Within RPBE + transition-state theory with r²SCAN vibrations, the Au adatom on Al/Au-terminated fluorite AuAl2(110) (ideal cut) (remark: the same calculation in r2SCAN missed its lab check on pure metals' adatoms; may depend on the cell's size; this ideal face wouldn't be stable in equilibrium) is found to have a base-10 logarithm of the defect diffusion coefficient (cm²/s) parallel to [-110] at 300 °C of -6.5.
Within r²SCAN + transition-state theory with r²SCAN vibrations, the Cu adatom on Al-terminated D513 Cu2Al3(0001) (most stable rearrangement of the surface atoms found with 1×1 periodicity) (remark: this method missed its lab check on pure metals' adatoms; this form of the face wouldn't be stable in equilibrium) is found to have a log10 of the defect diffusion coefficient in cm²/s at 300 °C of -12.6.
a single Al adatom on the mixed Al/Sc-terminated (211) surface of L1_2-Al3Sc (most stable bulk-truncated termination) was studied in RPBE + transition-state theory with r²SCAN vibrations (remark: the same calculation in r2SCAN missed its lab check on pure metals' adatoms), where its base-10 logarithm of the defect diffusion coefficient (cm²/s) parallel to [01-1] at 300 °C equals -6.8, its log10 of the surface mass-transport diffusivity δD (cm³/s) at 100 °C along [01-1], stoichiometric crystal equals -20.8, its log10 of the surface mass-transport diffusivity δD (cm³/s) at 300 °C along [01-1], stoichiometric crystal equals -16.6 and its log10 of the surface mass-transport diffusivity δD (cm³/s) at 400 °C along [01-1], stoichiometric crystal equals -15.5.
Within RPBE + transition-state theory with r²SCAN vibrations, Si vacancy in ZrSi2 (Cmcm) (remark: the same calculation in r2SCAN missed its lab check on diffusion in compounds) is found to have a base-10 logarithm of the a-axis defect diffusivity in cm²/s at 300 °C of -11.6.
Within PBEsol + transition-state theory with r²SCAN vibrations, Al_Hf–V_Hf defect complex in AlHf (Cmcm) (remark: the same calculation in r2SCAN missed its lab check on diffusion in compounds; its lowest form is Al vacancy plus 2 × Al on Hf's site; a lower path may exist) is found to have a base-10 logarithm of the c-axis defect diffusivity in cm²/s at 300 °C of -18.7.
A native Al interstitial in Al6Re (Cmcm) was studied in r²SCAN + transition-state theory with r²SCAN vibrations (remark: this method missed its lab check on diffusion in compounds), where its log10 D_d ∥ b (defect diffusivity in cm²/s, T = 300 °C) equals -8.3.
the calcium vacancy defect on the (010)-oriented surface of CrB-type CaSi terminated by Ca atoms (most stable bulk-truncated termination) was studied in PBEsol + transition-state theory with r²SCAN vibrations (remark: the same calculation in r2SCAN missed its lab check on pure metals' adatoms), where its log10 D_defect (cm²/s) at 300 °C, ⊥ [001] equals -16.5, its log10 surface mass diffusivity δD [cm³/s], stoichiometric crystal, across [001], 100 °C equals -45.0, its log10 surface mass diffusivity δD [cm³/s], stoichiometric crystal, across [001], 300 °C equals -32.5 and its log10 surface mass diffusivity δD [cm³/s], stoichiometric crystal, across [001], 400 °C equals -29.1.
the Ru vacancy on Al/Ru-terminated Os2Al3-type Ru2Al3(112) (ideal cut, lowest-energy termination) was studied in RPBE + transition-state theory with r²SCAN vibrations (remark: the same calculation in r2SCAN missed its lab check on pure metals' adatoms; this ideal face wouldn't be stable in equilibrium; uses lower magnetic states in which it wasn't relaxed), where its base-10 logarithm of the defect diffusion coefficient (cm²/s) parallel to [-110] at 300 °C equals -19.6.